Within DFT-LDA, MnRuSe2 (P-4m2) is found to have a net spin moment of 0.51 Bohr magnetons per atom.
FeCo4 (R-3m) was studied in BEEF-vdW, where its net spin moment equals 1.89 Bohr magnetons per atom. In the lab, Fe0.2Co0.8 (alloy) shows a saturation moment per atom of 1.95 μB.
Within r²SCAN, the (001) surface of CaCrO3 (Pnma) (10.5 Å film) (remark: not the ground state) is found to have a net spin moment of 0.40 Bohr magnetons per atom.
Ti5TaCo4 (P4/mmm) was studied in GGA-PBEsol, where its net spin moment equals 0.18 Bohr magnetons per atom.
Within GGA-PBEsol, the Co3Pt5 (110) surface (P4/mmm) (3.8-Å-thick slab) is found to have a net spin moment of 1.04 Bohr magnetons per atom.
the RuAgCu2 (11-20) surface (P3m1) (8.0-Å-thick slab) was studied in GGA-PBEsol, where its net spin moment equals 0.05 Bohr magnetons per atom.
Within r²SCAN, IrCoGe2 (Fm-3m) is found to have a net spin moment of 0.43 Bohr magnetons per atom.
ScVAs2O8 (C2/m) was studied in GGA-PBEsol, where its net spin moment equals 0.17 Bohr magnetons per atom.
Within r2SCAN+rVV10, Co3Pt2Al (P4/mmm) is found to have a net spin moment of 0.96 Bohr magnetons per atom.
dittmarite-type KH2NiPO5 was studied in HSE, where its net spin moment equals 0.20 Bohr magnetons per atom.
the ordered Fe2Ga0.5Al2.5 (110) surface (P4/mmm) (4.1-Å-thick slab) was studied in HSE12, where its net spin moment equals 1.08 Bohr magnetons per atom.
Co2PtNi2 (R-3m) was studied in GGA-PBEsol, where its net spin moment equals 1.00 Bohr magnetons per atom.
Within r²SCAN, the EuRhSi3 (100) surface (I4mm) (4.2-Å-thick slab) is found to have a net spin moment of 1.37 Bohr magnetons per atom.
Within r²SCAN, the TaFeSi (100) surface (Pnma) (6.1-Å-thick slab) is found to have a net spin moment of 0.78 Bohr magnetons per atom.
RuRhCoNi2 (Cm) was studied in GGA-PBEsol, where its net spin moment equals 0.24 Bohr magnetons per atom.
Mo4CoGaSe7S (R3m) was studied in GGA-PBEsol, where its net spin moment equals 0.14 Bohr magnetons per atom.